Simulation summary

According to HSE06, the (001) surface plane of tetragonal Rh8Sn (No. 139) (3.8 Å film) (remark: doubtful: it includes the strain energy of another functional's geometry) has a surface energy of 2.23 J/m2.
According to PBEsol, orthorhombic MgPdAu6 (No. 69) (remark: without LO-TO splitting) has a top optical phonon of 240 cm-1.
At the HSE06 level, an Al_B center in orthorhombic Pt3B (No. 17) (1 in 8) shows a density of states within about 0.4 eV of the Fermi level of 0.362 states/eV per atom.
According to PBEsol, the (110) surface plane of monoclinic Hf2Nb2CN3 (No. 10) (5.3 Å film) has a surface energy of 2.24 J/m2.
At the r2SCAN+rVV10 level, a H_i× center in tetragonal Mn2CuGe (No. 123) (32-atom cell) shows a density of states within about 0.4 eV of the Fermi level of 0.568 states/eV per atom, a spin polarisation near the Fermi level of -30.31 %, a net spin moment of the cell of 48.67 μB and a largest spin moment on one atom of 3.212 μB.
At the v2-sregTM level, a (001)-oriented slab of Ir2Rh (about 11 Å thick, with Co for the outermost Rh) shows a computed band gap of 0.00 eV.
At the HSE06 level, an In_Al center in cubic AgAl (No. 227) (1 in 16) shows a substitution energy of 0.24 eV.
At the SCAN+rVV10 level, orthorhombic CrMo2Co5 (No. 65) (remark: doubtful) shows a computed band gap of 0.00 eV.
According to PBEsol, the (100) surface plane of tetragonal SrIrPdGa2 (No. 129) (8.7 Å film) has a work function of 3.80 eV.
According to PBEsol, tetragonal Ru3Al5 (No. 123) has a lattice constant a of 3.088 Å, a lattice constant c of 11.36 Å, a density of 6.715 g/cm³, a mean distance to the nearest neighbour of 2.552 Å and a mean distance from Ru to its 8 nearest neighbours of 2.578 Å.
According to MACE-MPA-0 (machine-learned potential), YPd3Au4 (I4/mmm) (remark: without LO-TO splitting) has a top optical phonon of 164 cm-1.
At the HSE06 level, a Sn_Ti center (site 1 of 3) in monoclinic MgTi5N6 (No. 12) (1 in 15) shows a density of states within about 0.4 eV of the Fermi level of 0.190 states/eV per atom.
At the r²SCAN level, the (010) surface plane of monoclinic Ti4TaMn (No. 12) (4.4 Å film) shows a mean distance to the nearest neighbour of 2.410 Å, a distance between the film's outermost nuclei of 2.327 Å and a shortest distance between two atoms of 2.297 Å.
According to BEEF-vdW, a Vac_Te× center (site 2 of 3) in monoclinic Mg2Zn3S2Te3 (No. 8) (30-atom cell, from the pure elements) (remark: doubtful: it includes the strain energy of another functional's geometry) has a defect formation energy of 2.01 eV.
According to r²SCAN, a Vac_Sc× center (site 1 of 2) in tetragonal YSc2In3N6 (No. 99) (48-atom cell, from the pure elements) has a defect formation energy of 9.68 eV.
According to HSE06+D3(BJ), a Vac_Te× center (next to 3 Ta) in trigonal ZrTaS2Te2 (No. 156) (24-atom cell) has a density of states within about 0.4 eV of the Fermi level of 0.238 states/eV per atom.
At the r²SCAN level, a Sb_Te center (site 1 of 2) in a sheet of Te2As2S (1 in 12) (remark: doubtful) shows a work function of 5.25 eV.
At the PET-OMat-S (machine-learned potential) level, a Rh_Cu center in Cu (1 in 27) shows a substitution energy of 0.04 eV.
According to PBEsol, orthorhombic KSrCaBiO5 (No. 44) (remark: doubtful: the cell and its end members may not have kept one structure) has an energy of mixing from KSr2BiO5 and KCa2BiO5 in the Immm structure of 7.681 meV/atom.
According to PBEsol, rhombohedral CsCrSe2 (No. 160) has a bulk modulus of 48 GPa.
At the HSE06 level, monoclinic Sc5MoN6 (No. 12) shows a density of states within about 0.4 eV of the Fermi level of 0.318 states/eV per atom.
According to PBEsol, an In_Ag× center (next to 12 Ag) in trigonal Au3Ag5In4 (No. 156) (48-atom cell, from the pure elements) has a defect formation energy of -0.45 eV.
At the r²SCAN level, the (101) surface plane of tetragonal NbNi4Al5 (No. 123) (8.4 Å film) shows a surface energy of 2.43 J/m2.
According to r²SCAN, LaGaTeS (Pm) has a density of 5.769 g/cm³, a mean distance to the nearest neighbour of 2.745 Å, a lattice constant a of 6.115 Å, a lattice constant b of 4.335 Å, a lattice constant c of 7.999 Å and a β of the conventional cell of 90.01 °.
According to r2SCAN+SOC, a neutral Ga-on-Ti antisite in Ti2Ga (I4/mmm) (27-atom cell) has a density of states within about 0.4 eV of the Fermi level of 0.656 states/eV per atom.
According to rev-vdW-DF2, triclinic LiNaPb2Br5Cl (No. 1) has a computed band gap of 3.13 eV.
According to TASK, cubic Ba2TbSbO6 (No. 225) has a largest spin moment on one atom of 5.827 μB.
According to r2SCAN+rVV10, the (110) surface plane of tetragonal FeZn (No. 123) (10.7 Å film) has a density of states within about 0.2 eV of the Fermi level of 0.592 states/eV per atom, a spin polarisation near the Fermi level of -47.93 % and a largest spin moment on one atom of 2.946 μB.
At the PBEsol level, a (100)-oriented slab of Pd7Cu5 (about 7 Å thick ({10-10} on the underlying hexagonal axes)) shows a work function of 5.15 eV.
At the r²SCAN level, a Vac_Sn× center in hexagonal ScNiSn (No. 189) (27-atom cell) shows a mean outward shift of the defect site's first shell of neighbours of 0.077 Å and a largest shift of a host atom of 0.146 Å.
According to PET-MAD-S 1.6 (machine-learned potential), the (110) surface plane of monoclinic Li2Ta3N5 (No. 12) (7.7 Å film) has a surface energy of 1.46 J/m2.
According to mBEEF, the (010) surface plane of monoclinic Cu2SiTe3 (No. 9) (12.5 Å film) has an electron affinity of 5.13 eV.